crystal & space group & system & experiment & method & remark & calculated bandgap [eV] \\
\hline
gray antimony (Sb) & - & +3% biaxial strain parallel to (10$\bar{1}$0), zero out-of-plane strain & unstrained Sb (amorphous): band gap 0.1 eV & HSE12s & - & 0.00 \\
orthorhombic Ca$_{2}$Zn$_{2}$AsS$_{2}$Cl & Imm2 & - & - & HSE06 & - & 1.37 \\
tetragonal W$_{2}$CuNi & P4/mmm & - & - & revTPSS & - & 0.00 \\
orthorhombic Zn$_{2}$SbTe & Amm2 & - & - & HSE06 & - & 0.00 \\
HfCuAl & P-6m2 & - & - & PBEsol & - & 0.00 \\
tetragonal PdPtAgIn & I4/mmm & - & - & PBEsol & - & 0.00 \\
rhombohedral ordered Ge$_{0.75}$Sn$_{0.25}$Te & R$\bar{3}$m & - & - & HSEsol & - & 0.36 \\
tetragonal RuCoGa$_{2}$ & P4/mmm & - & - & HSE06 & - & 0.00 \\
rhombohedral CdCN$_{2}$ & R$\bar{3}$m & - & - & revPBE0 & - & 4.39 \\
HfZrS4 & P-3m1 & 2 + 2 superlattice & - & LC-ωPBE & - & 6.36 \\
trigonal K$_{2}$NaRhH$_{6}$ & P$\bar{3}$m1 & - & - & r2SCAN & - & 3.30 \\
cubic Zn$_{4}$OTe$_{3}$ & P$\bar{4}$3m & - & - & HSE06 & doubtful & 0.58 \\
ZrNb2CN2 & Imm2 & - & - & LDA & - & 0.00 \\
RbKAgP & P21/m & - & - & r²SCAN+rVV10 & - & 1.44 \\
IrTaO4 & I41md & - & - & N12-SX & - & 2.54 \\
monoclinic ordered Mg$_{2}$Ta$_{0.5}$Nb$_{0.5}$N$_{3}$ & Cm & 10 GPa & - & LDA & - & 1.72 \\
SnGeSiO6 & P312 & -1.5% biaxial strain in the (0001) plane & - & HSE06 & - & 4.57 \\
orthorhombic Ga$_{3}$P$_{2}$As & Pmm2 & - & - & HSE06 & - & 2.03 \\
rhombohedral NbTi$_{2}$C$_{2}$ & R$\bar{3}$m & - & - & HISS & - & 0.00 \\
rhombohedral Cd$_{3}$BeS$_{2}$Te$_{2}$ & R3m & - & - & HSE06 & - & 0.89 \\
triclinic ordered AlTeBr$_{0.25}$Cl$_{0.25}$I$_{0.5}$ & P1 & - & - & evGW0@PBEsol & - & 3.32 \\
monoclinic ordered AlP$_{0.8}$Sb$_{0.2}$ & Cm & fixed Ga$_{5}$P$_{4}$Sb cell & - & RS-DDH & - & 1.30 \\
rhombohedral ZnHfO$_{3}$ & R3c & fixed ZnGeO$_{3}$ cell & - & LDA & - & 4.16 \\
tetragonal InHCl & I4/mmm & 2 GPa & - & HSE06 & - & 3.26 \\